Simulation summary

At the PBEsol ΔSCF on r2SCAN+rVV10 geometries level, an F atom (in F5Mo; bonded to Mo; 2.1 Å above the adsorbate-free surface's top heavy atom; one of 4 alike) of reacted MoF6 (split into F5H2MoN (with NH2 from the slab, with no bond to the surface) and F (on Si)) on β-Si3N4(0001) surface with 6.0 NH2 and 6.0 NH groups per nm² (adsorbed at a surface density of 0.67 × 10¹⁴ per cm²) (remark: not checked against measurements; other products may be lower; less sure, as electrons probably drifted into a level that the hole pulls down) shows a F 1s core-level shift with respect to Mo-bound F in gaseous MoF6 of -4.19 eV. According to LAK on r2SCAN geometries, an O vacancy (charge +1; the missing O was bonded to 1 In and 2 Zn; nearest metals In at 1.7 Å, Zn at 2.1 Å, Zn at 2.7 Å, In at 3.6 Å and In at 3.6 Å) in amorphous In-Zn-O with In:Zn = 5:1 (remark: not checked against measurements; a learned potential made the glass; this form is never the stable one in HSE06) has an rms width of the whole ESR spectrum from In, Ga and H hyperfine coupling of 357.0 mT, a standard deviation σ of the entire In, Ga and H hyperfine pattern in ESR after removing the nucleus with the largest contribution of 12.3 mT and a normalized participation ratio of the spin density (~170-atom cell) of 0.038. At the transition-state theory on rev-vdW-DF2//r2SCAN+rVV10 level, the reaction SiCl2(g) + Cl* → SiCl3* (insertion in a surface bond) at a surface Si atom on Cl-passivated Si(001)-(2×1) with +1.5% biaxial in-plane strain (2.44 nm² supercell) (remark: not checked against measurements) shows a common logarithm of the barrier-crossing frequency per free site, in s⁻¹, from the gas at 1 Torr and 400 °C of -0.1, a common logarithm of the barrier-crossing frequency per free site, in s⁻¹, from the gas at 1 Torr and 600 °C of 0.3, a common logarithm of the barrier-crossing frequency per free site, in s⁻¹, from the gas at 1 Torr and 800 °C of 0.6, a common logarithm of the barrier-crossing frequency per free site, in s⁻¹, from the gas at 1 Torr and 1000 °C of 0.8, a log10 of the rate constant in s⁻¹ from the adsorbed state at 400 °C of 9.1 and a log10 of the rate constant in s⁻¹ from the adsorbed state at 600 °C of 9.6. According to optB88-vdW//rev-vdW-DF2, the reaction Ni(Me-amd)* → Ni(CH3NC(CH3)NCH2)* + H* on Ni-terminated δ-Ni2Si(100) (axes b < a < c) (Me-amd: N,N'-dimethylacetamidinate) (remark: the same calculation in rev-vdW-DF2 missed its lab check; the barrier may be too low, as DFT didn't follow the whole path) has a forward activation barrier from the adsorbed reactant of 0.90 eV. According to RPBE//r2SCAN+rVV10, 1-hexene adsorbed on bare Cu(111) (0.88 nm² cell) (remark: not checked against measurements) has an energy of molecular adsorption, with negative values meaning bound of 0.64 eV. At the HSE06 level, a Rh_W center in tungstenite (WS2) [P6_3/mmc, no. 194] shows a nearest-neighbour Rh–S distance, charge state +1 of 2.28 Å, an off-center displacement of Rh (charge state +1) of 0.37 Å, a nearest-neighbour Rh–S distance, charge state 0 of 2.27 Å, an off-center displacement of Rh (charge state 0) of 0.48 Å, a nearest-neighbour Rh–S distance, charge state -1 of 2.28 Å and an off-center displacement of Rh (charge state -1) of 0.55 Å. According to r2SCAN-D4//ωB97X-D3(BJ), the gas-phase dissociative ionization e⁻ + HiPr-fmd → iPr-fmd⁺ (rearranged) + H + 2 e⁻ (parent molecule: N,N'-diisopropylformamidine) has a thermodynamic threshold (T = 0 K) of 9.67 eV. According to r2SCAN+rVV10, a freestanding (011)-oriented monoclinic ZrO2 (P21/c) thin film with a thickness of 3 cation layers (zero adsorbate coverage) (remark: this method missed its lab check) has a bulk-referenced out-of-plane strain between cation planes 1 and 2 (labeled from the higher-vacuum-level side) of -7.4 % and a bulk-referenced out-of-plane strain between cation planes 2 and 3 (labeled from the higher-vacuum-level side) of -4.4 %. At the CCSD(T)//PBE0-D3(BJ) level, the gas-phase reaction ZrCp(OEt)3 → ZrCp(OEt)2 + OEt (remark: not checked against measurements) shows a bond dissociation enthalpy (BDE) at 298 K of 451.1 kJ mol⁻¹. At the ωB97X-D3(BJ) level, the abstraction reaction RhCl(PF3)2 + H → Rh(PF3)2 + HCl in the gas phase shows a molar reaction entropy ΔrS at T = 298 K and p = 1 bar of 48.4 J/(mol K) and a ΔZPE_rxn of 11.0 kJ mol⁻¹. According to r2SCAN+rVV10, CH4 adsorbed on Ge(100)-(2×1), with one OH and one H on each dimer, and every OH on the same side of the row (coverage 0.78 per nm², intact) has a net QTAIM charge of the adsorbate of 0.00 e and an adsorption-induced vacuum level shift of -0.07 eV. According to rev-vdW-DF2, the CH3NH2* fragmentation step giving CH3* + NH2* on an Ru(0001) slab (remark: not checked against measurements) has a ΔE of reaction with adsorbates at infinite separation of -0.43 eV. According to r2SCAN+rVV10, a perovskite (SrTiO3)_4 cell with 1 H inserted interstitially and Y occupying 1 of the Ti positions (minimum-energy configuration among those examined, symmetry P1, at zero applied stress) (remark: not checked against measurements) has a maximum O displacement from the ideal position of 0.73 Å, an average H bond length of 1.005 Å, a shortest H–X bond (X = any bonded atom) of 1.005 Å and an effective coordination number (ECoN) of H of 1. At the LAK on r2SCAN geometries level, GaAs (F-43m) at a substitutional C doping level of 3.4×10²⁰ cm⁻³ (As-site dopant fraction x = 1.56%) (periodically doped with neutral impurities, r2SCAN cell parameters from before doping, excluding SOC) (remark: not checked against measurements) shows a VBM shift upon doping, with host-core alignment of 0.019 eV, a valence-band-edge spectral weight after doping of 99 %, a C character at the top of the valence band of 1.0 %, an EC(doped) − EC(undoped) with the host cores aligned of -0.088 eV, an unfolded spectral weight of the conduction band minimum of 85 % and a C-projected weight of the conduction-band edge of 2.4 %. According to RPBE//rev-vdW-DF2, H loss from adsorbed Co(CH2CHCH2) to give Co(CH2CHCH)* and H* on the Co/Si termination of CoSi(100) in the presence of preadsorbed Si (15.4 atoms nm⁻²) (supercell area of 1.17 nm²) (remark: the surface itself rearranges; the barrier may be too low, as DFT didn't follow the whole path) has a coverage-induced shift of the transition-state energy from its clean-surface value, both relative to the gas phase of -0.45 eV. At the r2SCAN level, an O atom (bonded to 1 In, 1 Ga and 1 Zn; 3.88 Å from the defect) at interstitial H (charge +1; as a hydroxyl; nearest metals Zn at 2.3 Å, Zn at 2.3 Å, Zn at 2.7 Å, Zn at 2.7 Å and Ga at 2.8 Å) in non-crystalline In–Ga–Zn oxide with [In]:[Ga]:[Zn] = 2:1:3 (remark: not checked against measurements; a learned potential made the glass; without the cell's charged background, about 0.2 eV higher per unit of positive charge; with the core hole its sign may differ) shows an initial-state oxygen 1s core-electron binding energy minus its mean value in the film without defects of -0.53 eV and a defect-induced initial-state shift in the O 1s binding energy of the same atom of -0.30 eV. At the PBEsol level, Hf0.5Zr0.5O2 in the tetragonal P42/nmc structure with Cr replacing 12.5% of the cations, charge-balanced by vacancies on 3.12% of the O sites (no applied stress, one SQS realization with cell contents Hf14Zr14Cr4O62) (remark: the same calculation in r2SCAN+rVV10 missed its lab check; the tetragonal cell is distorted, and is tetragonal only on average) shows a direction-averaged clamped-strain static permittivity of 31.3, a minimum principal value of the static relative permittivity tensor at fixed strain of 23.9, an intermediate principal component of the static permittivity tensor (clamped) of 32.7 and a largest principal static εr at constant strain of 37.2. At the r2SCAN level, an In atom (bonded to 5 O; 3.40 Å from the defect) at an O vacancy (charge 0; the missing O was bonded to 3 In; nearest metals In at 1.8 Å, In at 1.8 Å, In at 2.5 Å, In at 3.4 Å and In at 3.7 Å) in am-In2O3 (remark: such values missed their lab check, which had only other elements; a learned potential made the glass) shows a ¹¹⁵In NMR quadrupolar coupling parameter C_Q of -260 MHz and an asymmetry parameter of the nuclear quadrupole interaction of 0.33. At the r2SCAN+rVV10 level, single-layer GaSe covered by an antiparallel ZrSe2 monolayer in the AbbA AcB arrangement (stacking sequence read from the bottom up, capital letters denote anions, lattice-matched by strain) (remark: not checked against measurements) shows a total energy relative to the AbbA BaC-stacked bilayer of 62.69 meV per unit cell, a vdW gap d_vdW (atomic plane to atomic plane) of 3.801 Å and a potential step (top vacuum minus bottom vacuum) of -138.3 mV. According to r2SCAN, an O atom (bonded to 4 In; to 3 In without the defect; 3.69 Å from the defect) at an O vacancy (charge 0; the missing O was bonded to 3 In; nearest metals In at 1.8 Å, In at 2.3 Å, In at 2.3 Å, Ga at 3.6 Å and Zn at 3.6 Å) in amorphous InGaZnO4 of low density (5.53 g/cm³) (remark: such values missed their lab check; a learned potential made the glass) has a ¹⁷O QCC (C_Q) of 3.82 MHz and an asymmetry parameter of the nuclear quadrupole interaction of 0.78. According to ωB97M(2) with measured sublimation enthalpies, the reaction Rh(acac)(cod)(g) + 11 O2(g) → Rh(s) + 11 CO2(g) + 2 CO(g) + 19/2 H2(g) (acac: acetylacetonate, cod: 1,5-cyclooctadiene) (remark: the same calculation in ωB97M-V missed its lab check) has a ΔH(298 K) of reaction of -43.23 eV. At the BEEF-vdW on rescaled rev-vdW-DF2 geometries level, Ge in place of one Si atom 2.5 Å below the Ni/Si-terminated NiSi(111) surface (axes b < a < c) (remark: the same calculation in rev-vdW-DF2 missed its lab check on pure metals) shows a substitutional formation energy E_form (Ge supplied by solid germanium, Si removed to solid silicon) of 0.53 eV and an energy change on moving the impurity to this site from an equivalent site 4.9 Å below the surface of 0.05 eV. According to HSE06 on r2SCAN+rVV10 geometries, the 180° DW on (010) in o-HfO2 (Pca21) (with the tetragonal pattern reversed and the polar layers shifted by half a cell, strained across the polar axis by 0% along a and +1.5% along b) (remark: not checked against measurements) has a calculated VBM–CBM gap (of a single domain, on the supercell's k-mesh) of 6.09 eV, a calculated VBM–CBM gap (with the walls, on the supercell's k-mesh) of 5.42 eV, a valence band edge relative to the single-domain value of 0.46 eV and a change in conduction band minimum from the single-domain value of -0.22 eV. According to r2SCAN ΔSCF on r2SCAN+rVV10 geometries, a surface O atom (bonded to Si, and to Si of the adsorbate; 0.1 Å above the adsorbate-free surface's top heavy atom) beside the adsorbed product of the step O-H* + SiMe3(NMe2) → O-SiMe3* + HNMe2 on dimer-reconstructed Si0.5Ge0.5(100) bearing OH on Si and H on Ge in all dimers, in an alternating left-right pattern along the row (adsorbed at a surface density of 0.82 × 10¹⁴ per cm²) (remark: its lab check passed, but had no case like this; one random arrangement of the alloy; the product may have lower forms) has an O 1s core-electron binding energy (CEBE) from the adsorbate-free substrate's vacuum level on a scale anchored to one measured line of 535.80 eV.